tetragonal HoCo₂Si₂ (space group #139), (100) surface, thickness t = 3.8 Å; PET-OMat-S (machine-learned potential); surface energy: 1.94 J/m2
hexagonal Ca₃Mg₄ (space group #176), (0001) surface, thickness t = 8.2 Å; PET-OMat-S (machine-learned potential); surface energy: 0.47 J/m2
cubic platinum(IV) sulfide (space group #227), (001) surface, thickness t = 12.5 Å; PBEsol; surface energy: 0.93 J/m2
tetragonal Ba₂LaRh (space group #129), (100) surface, thickness t = 8.2 Å; PBEsol; surface energy: 0.63 J/m2
LaNbMnGe2 (space group I-4m2), (100) surface, 4.0 Å film; BEEF-vdW (remark: doubtful: it includes the strain energy of another functional's geometry); surface energy: 1.52 J/m2
hexagonal IrB₃ (space group #187), (112̄0) surface, thickness t = 5.8 Å; PBEsol; surface energy: 2.19 J/m2
trigonal Y₃IrAg₂ (space group #164), (101̄0) surface, thickness t = 4.3 Å; PBEsol; surface energy: 1.28 J/m2
tetragonal Nb₂Ni (space group #140), (101) surface, thickness t = 11.4 Å; vdW-DF3-opt1 (remark: doubtful: it includes the strain energy of another functional's geometry); surface energy: 2.75 J/m2
tetragonal Pt₅Au₄ (space group #139), (100) surface, thickness t = 8.5 Å; r2SCAN; surface energy: 1.75 J/m2
Ba2SrS3 (space group Immm), (010) surface, 9.3 Å film; PBEsol; surface energy: 0.37 J/m2
rhombohedral ScRu₂CoGa₄ (space group #166), (112̄0) surface, thickness t = 8.5 Å; PET-OMat-S (machine-learned potential); surface energy: 1.25 J/m2
cubic Co₃Pd (space group #221), (111) surface, thickness t = 6.2 Å; MACE-MPA-0 (machine-learned potential); surface energy: 1.80 J/m2
trigonal Zn₆S₅Se (space group #157), (101̄0) surface, thickness t = 17.2 Å; r2SCAN+SOC (remark: doubtful: it includes the strain energy of another functional's geometry); surface energy: 0.48 J/m2
Mg2Cd3STe4 (space group R3m), (11-20) surface, 6.7 Å film; PBEsol; surface energy: 0.32 J/m2
tetragonal ZrTaC₂ (space group #129), (100) surface, thickness t = 4.8 Å; PBEsol; surface energy: 3.62 J/m2
orthorhombic RhPt₂B (space group #59), (100) surface, thickness t = 5.6 Å; PBEsol (remark: doubtful: the cells may differ in a second way, such as a distortion that only some of them made, so their differences needn't come from the stated change); surface energy: 2.06 J/m2
tetragonal ScPt₂Si₂ (space group #129), (100) surface, thickness t = 5.8 Å; PBEsol; surface energy: 1.75 J/m2
tetragonal Y₃PSb₂ (space group #139), (100) surface, thickness t = 8.4 Å; PBEsol; surface energy: 1.17 J/m2
Ir6Zn5Ge (space group Cmmm), (010) surface, 19.1 Å film; PET-MAD-S 1.6 (machine-learned potential); surface energy: 1.90 J/m2
TaNb2VN4 (space group P3m1), (11-20) surface, 5.8 Å film; MACE-MPA-0 (machine-learned potential); surface energy: 2.14 J/m2
rhombohedral tungsten diboride (space group #166), (112̄0) surface, thickness t = 7.5 Å; PET-OMat-S (machine-learned potential); surface energy: 2.99 J/m2
orthorhombic Hf₂TaGe₆ (space group #21), (001) surface, thickness t = 20.7 Å; r2SCAN; surface energy: 1.68 J/m2
monoclinic Ti₂WMoC₄ (space group #12), (010) surface, thickness t = 7.6 Å; PBEsol; surface energy: 3.38 J/m2
Nb5Mo (space group P4/mmm), (110) surface, 6.9 Å film; PBEsol; surface energy: 2.51 J/m2